[HSE06@PBE] trigonal magnesium arsenide, +1% (10-10) biaxial strain (remark: doubtful: the k-points may have missed a band edge, or a crossing of bands): calculated energy gap = 1.47 eV; vs experiment: unstrained Mg3As2 (cubic, Ia-3): band gap 2.6 eV